RbNiP3O9 [R3, #146]
functional: PBE
density: 2.858 g/cm³
mean distance to the nearest neighbour: 1.669 Å
lattice constant a: 10.28 Å
lattice constant c: 7.258 Å
mean distance from the Rb site to its 9 nearest neighbours: 3.027 Å
measured: a = 10.161, c = 7.138 Å (rhombohedral)

GeSi3O8 [C2, #5]
functional: PET-OMat-S+D3(BJ) (machine-learned potential)
volume: 14.0 Å³/atom

ZrS2, nanosheet
functional: PBE
remark: without LO-TO splitting
highest zone-center phonon frequency: 334 cm-1

Al4TeSeS2 [P3m1, #156], ε_[1-100] = -1.5%, uniaxial
functional: HSE06+D3(BJ)
computed smallest direct gap: 1.810 eV

InS [F-43m, #216]
functional: r2SCAN+rVV10
density of states within about 0.2 eV of the Fermi level: 0.575 states/eV per atom
mean Fermi velocity: 4.703 10⁵ m/s

LiAlTi2O6 [Pmm2], at 6 GPa
functional: PBE
lattice constant a: 3.186 Å
lattice constant b: 8.654 Å
lattice constant c: 3.922 Å
density: 3.465 g/cm³
mean distance to the nearest neighbour: 1.826 Å
shortest distance from Ti to its first shell of neighbours: 1.736 Å

GaTe, nanosheet
functional: HSE06@PBE
computed band gap: 2.20 eV

GeSb2S2Te2 [Imm2, #44]
functional: PBEsol
volume: 27.3 Å³/atom

PbAl2SnO6 [I-42m, #121]
functional: r²SCAN
volume: 10.5 Å³/atom

α-Al
functional: PBE
bulk modulus: 79 GPa
measured: bulk modulus = 75.2 GPa

KNaI2 [R-3m, #166], (0001) biaxial strain, ε∥ = +3%, ε⊥ = 0
functional: PBEsol
computed band gap: 3.52 eV

fcc Cu, under 9 GPa
functional: PBE
density of states within about 0.2 eV of the Fermi level: 0.289 states/eV per atom
mean Fermi velocity: 11.06 10⁵ m/s
Drude plasma energy (mean over directions): 9.297 eV
resistivity times mean free path, ρλ (mean over directions): 6.328 10⁻¹⁶ Ω m²
measured: Cu (Fm-3m) at ambient pressure: plasma energy = 8.88 eV (Drude fit to measured dielectric function)

rock-salt CaS, +1.2% (111) biaxial strain
functional: PET-OMat-S (machine-learned potential)
energy relative to the unstrained cell: 2.231 meV/atom
mean in-plane stress, positive in tension: 1.254 GPa

Cd4S3Se [Cm, #8], -4.5% (001) biaxial strain
functional: HSE06@PBE
computed smallest direct gap: 1.615 eV

Na2H2NCl [Pm]
functional: PBE
density: 1.913 g/cm³
mean distance to the nearest neighbour: 1.782 Å
lattice constant a: 3.960 Å
lattice constant b: 3.009 Å
lattice constant c: 7.175 Å
β of the conventional cell: 98.20 °

YGa3 [Pm-3m, #221]
functional: PBE
volume: 19.6 Å³/atom

LaAgOSe [P3m1], on the lattice of LaAgOTe
functional: PBEsol
lowest optical phonon at the zone centre (negative if imaginary): 49.45 cm⁻¹

Au3Cu3Sn2 [Pmm2, #25]
functional: PBE+D3
density of states within about 0.2 eV of the Fermi level: 0.262 states/eV per atom

YIn2AlN4 [I4/mmm, #139], under 4 GPa
functional: MACE-MPA-0+D3(BJ) (machine-learned potential)
remark: without LO-TO splitting
highest zone-center phonon frequency: 544 cm-1

hcp Cd, +2% (0001) biaxial strain
functional: PBE
strain normal to the (0001) plane: -2.313 %

CaMnTe2 [C2/m, #12], ε_[010] = -2.25%, uniaxial
functional: r²SCAN
largest spin moment on one atom: 4.405 μB

CrFeBr6, nanosheet, +1.6% in-plane biaxial strain
functional: PBE
remark: not the ground state
computed band gap: 0.48 eV

Ba2ZrTiO6 [P4mm, #99], initial space group Cm
functional: r²SCAN
energy relative to the P4mm structure: 0.00 meV/atom

WSi2 [P6/mmm, #191]
functional: PBE
density of states within about 0.2 eV of the Fermi level: 0.435 states/eV per atom
mean Fermi velocity: 7.833 10⁵ m/s
energy relative to the P6222 structure: 610.5 meV/atom